First-principles data

formula; system; method; remark; result
gas-phase reaction InMe2(NEtMe) → InHMe2 + MeN=CHMe; -; ωB97M-V//PBE0-D3(BJ); not checked against measurements; "reaction enthalpy at 298 K 89.0 kJ/mol; Gibbs energy of reaction at 298 K and 1 bar 40 kJ/mol; Gibbs energy of reaction at 500 K and 1 bar 4 kJ/mol; Gibbs energy of reaction at 700 K and 1 bar -33 kJ/mol"
gas-phase reaction Pb(OiPr)4 → PbH(OiPr)3 + Me2CO; -; r²SCAN-D4//PBE0-D3(BJ); not checked against measurements; reaction enthalpy at 298 K 56.4 kJ/mol
the gas-phase silylation TiCpCl3 + Si2H6 → Ti(SiH3)CpCl2 + SiH3Cl; -; r²SCAN-D4//ωB97X-D3(BJ); not checked against measurements; reaction enthalpy at 298 K 63.3 kJ/mol
gas-phase reaction Co(iPr-amd)2 + HF → CoF(iPr-amd) + HiPr-amd; iPr-amd: N,N'-diisopropylacetamidinato; r²SCAN-D4//PBE0-D3(BJ); not checked against measurements; reaction enthalpy at 298 K 23.0 kJ/mol